First-principles data

Q: What does optB88-vdW give for BeCd4S5 (beryllium cadmium sulfide) in I-4, #82 (under an applied pressure of 0.5 GPa)?
A: The volume per atom is 22.8 Å^3/atom.

Task: estimate the GGA-PBEsol result for HgPb3STe3 in Pm, #6.
Answer: volume per atom 36.5 Å^3/atom

Q: What does DFT-LDA give for CaHgF4 (calcium mercury fluoride) in P4/mmm, #123?
A: The volume per atom is 13.1 Å^3/atom.

Task: estimate the HSE06 hybrid DFT result for Sb2Al2N3P in P3m1, #156.
Answer: volume per atom 15.3 Å^3/atom

Task: estimate the PET-MAD-S 1.6 (machine-learned potential) result for Ga3NAs2 in Imm2, #44.
Answer: volume per atom 18.3 Å^3/atom

Task: estimate the PET-OMAD-S (machine-learned potential) result for ZrHfAsP in R3m, #160.
Answer: volume per atom 18.7 Å^3/atom

Task: estimate the GGA-PBEsol result for Li2SiSe3 in Cc, #9.
Answer: volume per atom 22.4 Å^3/atom

Task: estimate the MACE-MPA-0+D3(BJ) (machine-learned potential) result for Mg2Cd5Se7 (magnesium cadmium selenide) in R3m, #160.
Answer: volume per atom 28.1 Å^3/atom